DFT results

According to LAK + Boltzmann transport with a constant mean free path, CsCl-type LaZn (at the r2SCAN equilibrium geometry) (remark: the same calculation in r2SCAN missed its lab check; the lattice has imaginary phonons at 295 K in one or more functionals) has an apparent carrier conc. n_Hall at 295 K (from magnitude of avg. RH) of 6.04 ×10²² cm⁻³ and a μH/λ at 295 K (mean free path λ in nm) of 0.830 cm²/Vs. At the LAK + Boltzmann transport with a constant mean free path level, antiperovskite CSnY3 (at the r2SCAN equilibrium geometry) (remark: the same calculation in r2SCAN missed its lab check) shows an apparent carrier conc. n_Hall at 295 K (from magnitude of avg. RH) of 1.06 ×10²² cm⁻³ and a μH/λ at 295 K (mean free path λ in nm) of 2.58 cm²/Vs. According to LAK + Boltzmann transport with a constant mean free path, Li3Pb (Fm-3m, No. 225) (at the r2SCAN equilibrium geometry) (remark: the same calculation in r2SCAN missed its lab check) has an apparent carrier conc. n_Hall at 295 K (from magnitude of avg. RH) of 2.56 ×10²² cm⁻³ and a μH/λ at 295 K (mean free path λ in nm) of 1.91 cm²/Vs. According to r²SCAN+SOC + Boltzmann transport with a constant mean free path, B2LuRu3 (P6/mmm, No. 191) (at the r2SCAN equilibrium geometry) (remark: the same calculation in r2SCAN missed its lab check) has an apparent carrier conc. n_Hall at 295 K (from magnitude of avg. RH) of 13.2 ×10²² cm⁻³ and a μH/λ at 295 K (mean free path λ in nm) of 0.409 cm²/Vs. According to PBEsol + Boltzmann transport with a constant mean free path, C4RhSc3 (Immm, No. 71) (relaxed using the r2SCAN functional, a the shortest axis and c the longest) (remark: the same calculation in r2SCAN missed its lab check; the lattice has imaginary phonons at 295 K in one or more functionals; so anisotropic that a polycrystal's value can lie far from the mean) has an apparent carrier conc. n_Hall at 295 K (from magnitude of avg. RH) of 14.5 ×10²² cm⁻³ and a μH/λ at 295 K (mean free path λ in nm) of 0.255 cm²/Vs. At the HSE06 + Boltzmann transport with a constant mean free path level, La3GaBr3 (Pm-3m) (r2SCAN structure) (remark: the same calculation in r2SCAN missed its lab check; without dispersion, so weakly bound layers or chains may lie too far apart) shows an apparent carrier conc. n_Hall at 295 K (from magnitude of avg. RH) of 0.762 ×10²² cm⁻³ and a μH/λ at 295 K (mean free path λ in nm) of 1.68 cm²/Vs. At the PBEsol + Boltzmann transport with a constant mean free path level, AuNi3Si6 (R-3m, No. 166) (at the r2SCAN equilibrium geometry) (remark: the same calculation in r2SCAN missed its lab check; so anisotropic that a polycrystal's value can lie far from the mean) shows an apparent carrier conc. n_Hall at 295 K (from magnitude of avg. RH) of 4.47 ×10²² cm⁻³ and a μH/λ at 295 K (mean free path λ in nm) of 0.810 cm²/Vs. At the r²SCAN+SOC + Boltzmann transport with a constant mean free path level, SnTaS2 (P63/mmc) (r2SCAN structure) (remark: the same calculation in r2SCAN missed its lab check; may not be converged; so anisotropic that a polycrystal's value can lie far from the mean) shows an apparent carrier conc. n_Hall at 295 K (from magnitude of avg. RH) of 1.16 ×10²² cm⁻³ and a μH/λ at 295 K (mean free path λ in nm) of 2.68 cm²/Vs. At the r²SCAN + Boltzmann transport with a constant mean free path level, Al3Ir (P6_3/mmc, No. 194) (at the r2SCAN equilibrium geometry) (remark: this method missed its lab check; the bands' parts of the mean Hall coefficient nearly cancel, so unequal scattering could change even its sign) shows an apparent carrier conc. n_Hall at 295 K (from magnitude of avg. RH) of 3.03 ×10²² cm⁻³ and a μH/λ at 295 K (mean free path λ in nm) of 0.746 cm²/Vs. At the LAK + Boltzmann transport with a constant mean free path level, YAuAl (Pnma) (r2SCAN structure, axes b < a < c) (remark: the same calculation in r2SCAN missed its lab check; so anisotropic that a polycrystal's value can lie far from the mean) shows an apparent carrier conc. n_Hall at 295 K (from magnitude of avg. RH) of 4.33 ×10²² cm⁻³ and a μH/λ at 295 K (mean free path λ in nm) of 0.795 cm²/Vs. At the LAK + Boltzmann transport with a constant mean free path level, AlAuSc (P-62c, No. 190) (at the r2SCAN equilibrium geometry) (remark: the same calculation in r2SCAN missed its lab check; so anisotropic that a polycrystal's value can lie far from the mean) shows an apparent carrier conc. n_Hall at 295 K (from magnitude of avg. RH) of 0.539 ×10²² cm⁻³ and a μH/λ at 295 K (mean free path λ in nm) of 4.34 cm²/Vs. At the LAK + Boltzmann transport with a constant mean free path level, Co2Si2Zr (I4/mmm, No. 139) (at the r2SCAN equilibrium geometry) (remark: the same calculation in r2SCAN missed its lab check) shows an apparent carrier conc. n_Hall at 295 K (from magnitude of avg. RH) of 25.1 ×10²² cm⁻³ and a μH/λ at 295 K (mean free path λ in nm) of 0.187 cm²/Vs. According to HSE06 + Boltzmann transport with a constant mean free path, L21 AlCu2Ti (at the r2SCAN equilibrium geometry) (remark: the same calculation in r2SCAN missed its lab check) has an apparent carrier conc. n_Hall at 295 K (from magnitude of avg. RH) of 3.33 ×10²² cm⁻³ and a μH/λ at 295 K (mean free path λ in nm) of 1.63 cm²/Vs. According to PBEsol + Boltzmann transport with a constant mean free path, B2C2La (P4/mbm, No. 127) (at the r2SCAN equilibrium geometry) (remark: the same calculation in r2SCAN missed its lab check) has an apparent carrier conc. n_Hall at 295 K (from magnitude of avg. RH) of 2.13 ×10²² cm⁻³ and a μH/λ at 295 K (mean free path λ in nm) of 1.74 cm²/Vs. According to r²SCAN + Boltzmann transport with a constant mean free path, Mo3Si4Y2 (P2_1/c, No. 14) (structure optimized with r2SCAN, axes chosen so that b > a > c) (remark: this method missed its lab check) has an apparent carrier conc. n_Hall at 295 K (from magnitude of avg. RH) of 0.430 ×10²² cm⁻³ and a μH/λ at 295 K (mean free path λ in nm) of 2.74 cm²/Vs. According to LAK + Boltzmann transport with a constant mean free path, Ga3Rh (P4_2/mnm, No. 136) (at the r2SCAN equilibrium geometry) (remark: the same calculation in r2SCAN missed its lab check) has an apparent carrier conc. n_Hall at 295 K (from magnitude of avg. RH) of 1.15 ×10²² cm⁻³ and a μH/λ at 295 K (mean free path λ in nm) of 0.833 cm²/Vs. At the r²SCAN+SOC + Boltzmann transport with a constant mean free path level, As2Cu2Sr (I4/mmm, No. 139) (at the r2SCAN equilibrium geometry) (remark: the same calculation in r2SCAN missed its lab check) shows an apparent carrier conc. n_Hall at 295 K (from magnitude of avg. RH) of 1.68 ×10²² cm⁻³ and a μH/λ at 295 K (mean free path λ in nm) of 1.91 cm²/Vs. At the HSE06 + Boltzmann transport with a constant mean free path level, In3Pt2 (P-3m1, No. 164) (at the r2SCAN equilibrium geometry) (remark: the same calculation in r2SCAN missed its lab check) shows an apparent carrier conc. n_Hall at 295 K (from magnitude of avg. RH) of 1.46 ×10²² cm⁻³ and a μH/λ at 295 K (mean free path λ in nm) of 2.34 cm²/Vs. According to HSE06 + Boltzmann transport with a constant mean free path, Zr9Pt11 (I4/m) (r2SCAN structure) (remark: the same calculation in r2SCAN missed its lab check; the mean Hall coefficient's sign depends on the scattering that is assumed) has an apparent carrier conc. n_Hall at 295 K (from magnitude of avg. RH) of 2.09 ×10²² cm⁻³ and a μH/λ at 295 K (mean free path λ in nm) of 1.12 cm²/Vs. At the PBEsol + Boltzmann transport with a constant mean free path level, ZrAs (Fm-3m) (r2SCAN structure) (remark: the same calculation in r2SCAN missed its lab check; the lattice has imaginary phonons at 295 K in one or more functionals) shows an apparent carrier conc. n_Hall at 295 K (from magnitude of avg. RH) of 3.54 ×10²² cm⁻³ and a μH/λ at 295 K (mean free path λ in nm) of 1.70 cm²/Vs. At the PBEsol + Boltzmann transport with a constant mean free path level, B12Hf (Fm-3m, No. 225) (at the r2SCAN equilibrium geometry) (remark: the same calculation in r2SCAN missed its lab check) shows an apparent carrier conc. n_Hall at 295 K (from magnitude of avg. RH) of 2.73 ×10²² cm⁻³ and a μH/λ at 295 K (mean free path λ in nm) of 1.76 cm²/Vs. According to HSE06 + Boltzmann transport with a constant mean free path, Au2LaSi2 (I4/mmm, No. 139) (at the r2SCAN equilibrium geometry) (remark: the same calculation in r2SCAN missed its lab check) has an apparent carrier conc. n_Hall at 295 K (from magnitude of avg. RH) of 1.80 ×10²² cm⁻³ and a μH/λ at 295 K (mean free path λ in nm) of 1.99 cm²/Vs. At the r²SCAN + Boltzmann transport with a constant mean free path level, NiScSn (P-62m, No. 189) (at the r2SCAN equilibrium geometry) (remark: this method missed its lab check; so anisotropic that a polycrystal's value can lie far from the mean) shows an apparent carrier conc. n_Hall at 295 K (from magnitude of avg. RH) of 0.361 ×10²² cm⁻³. According to HSE06 + Boltzmann transport with a constant mean free path, CoV3 (Pm-3n, No. 223) (at the r2SCAN equilibrium geometry) (remark: the same calculation in r2SCAN missed its lab check) has an apparent carrier conc. n_Hall at 295 K (from magnitude of avg. RH) of 2.05 ×10²² cm⁻³ and a μH/λ at 295 K (mean free path λ in nm) of 1.89 cm²/Vs. At the r²SCAN+SOC + Boltzmann transport with a constant mean free path level, BaGe3Ir (I4mm, No. 107) (at the r2SCAN equilibrium geometry) (remark: the same calculation in r2SCAN missed its lab check; the mean Hall coefficient's sign depends on the scattering that is assumed) shows an apparent carrier conc. n_Hall at 295 K (from magnitude of avg. RH) of 20.6 ×10²² cm⁻³ and a μH/λ at 295 K (mean free path λ in nm) of 0.144 cm²/Vs. According to HSE06 + Boltzmann transport with a constant mean free path, Cu2Lu (Imma, No. 74) (relaxed using the r2SCAN functional, a the shortest axis and c the longest) (remark: the same calculation in r2SCAN missed its lab check) has an apparent carrier conc. n_Hall at 295 K (from magnitude of avg. RH) of 12.9 ×10²² cm⁻³ and a μH/λ at 295 K (mean free path λ in nm) of 0.422 cm²/Vs. According to r²SCAN + Boltzmann transport with a constant mean free path, YPt2Sn (P63/mmc) (r2SCAN structure) (remark: this method missed its lab check; so anisotropic that a polycrystal's value can lie far from the mean) has an apparent carrier conc. n_Hall at 295 K (from magnitude of avg. RH) of 2.01 ×10²² cm⁻³ and a μH/λ at 295 K (mean free path λ in nm) of 2.11 cm²/Vs. At the r²SCAN + Boltzmann transport with a constant mean free path level, Hf3P2 (Pnma, No. 62) (r2SCAN-relaxed structure, b < c < a) (remark: this method missed its lab check) shows an apparent carrier conc. n_Hall at 295 K (from magnitude of avg. RH) of 0.578 ×10²² cm⁻³ and a μH/λ at 295 K (mean free path λ in nm) of 3.75 cm²/Vs. At the PBEsol + Boltzmann transport with a constant mean free path level, Ta5Sb4 (I4/m) (r2SCAN structure) (remark: the same calculation in r2SCAN missed its lab check) shows an apparent carrier conc. n_Hall at 295 K (from magnitude of avg. RH) of 1.56 ×10²² cm⁻³ and a μH/λ at 295 K (mean free path λ in nm) of 1.63 cm²/Vs. At the r²SCAN+SOC + Boltzmann transport with a constant mean free path level, Ca2MgPt2 (Immm) (r2SCAN structure, axes a < b < c) (remark: the same calculation in r2SCAN missed its lab check) shows an apparent carrier conc. n_Hall at 295 K (from magnitude of avg. RH) of 5.16 ×10²² cm⁻³ and a μH/λ at 295 K (mean free path λ in nm) of 0.767 cm²/Vs. At the PBEsol + Boltzmann transport with a constant mean free path level, α-SiZr (Pnma, No. 62) (r2SCAN-relaxed structure, b < c < a) (remark: the same calculation in r2SCAN missed its lab check) shows an apparent carrier conc. n_Hall at 295 K (from magnitude of avg. RH) of 0.708 ×10²² cm⁻³ and a μH/λ at 295 K (mean free path λ in nm) of 2.97 cm²/Vs. According to r²SCAN + Boltzmann transport with a constant mean free path, Li2Tl (Cmcm, No. 63) (after r2SCAN structural relaxation, unit cell with a < c < b) (remark: this method missed its lab check) has an apparent carrier conc. n_Hall at 295 K (from magnitude of avg. RH) of 3.47 ×10²² cm⁻³ and a μH/λ at 295 K (mean free path λ in nm) of 1.23 cm²/Vs.